Computed values

Compound	Symmetry	Case	Method	Total magnetic moment per atom [μ_B/atom]
Fe6Ga2N	P4/mmm, No. 123	(001)-plane biaxial strain: +2.4%	TM	1.21
InNiGaF6	P312, No. 149	-	HISS	0.22